Calculated properties

Crystal; Space group; Case; Functional; Calculated band gap [eV]
(100)-oriented ordered Hf₀.₅Zr₀.₅Se₂ surface; I-4m2; d_slab = 5.3 Å; LAK; 1.28